DFT results

BEEF-vdW predicts that PdTl2F6 in P-3m1 has a bulk modulus K of 17 GPa.

HSE06 gives Hf3Zr3GeSi2 in P-62m, no. 189 a mean atomic volume of 20 Å3/atom.

HSE06@PBE gives ZnN2O6 in Pa-3, no. 205 (-2.4% [110] uniaxial strain, lateral dimensions fixed) a computed direct gap Eg,dir of 5.519 eV.

r²SCAN predicts that SrCaAu4Sn4 intermetallic in P4mm, no. 99 has a formation enthalpy of -0.5 eV/atom.